First-principles data

## Y$_{2}$Ag$_{2}$Te in No. 187, on the lattice of Y2Cu2Te
PBEsol results
calculated band gap: 0.00 eV

## Li$_{2}$GeSe$_{3}$ in No. 44
B3LYP results
calculated lowest direct bandgap: 1.891 eV